{"formula": "trinickel silicide", "sg": "Pm-3m", "case": "vanadium incorporated on the Si sublattice, rich limits set by the pure elements or spontaneous vacancies, ignoring other compounds", "xc": "RPBE on r2SCAN geometries", "remark": "not checked against measurements", "solution energy (Ni-rich, V from bulk V) [eV]": -0.81, "solution energy (Si-rich, V from bulk V) [eV]": 0.89}
{"formula": "niobium carbide", "sg": "Fm-3m", "case": "Ta interstitial defect (Taᵢ)", "xc": "PBEsol on r2SCAN geometries", "remark": "not checked against measurements; the ideal crystal is unstable in this method; it pushes an atom of Nb off its site", "solution energy (against bulk Ta) [eV]": 10.23}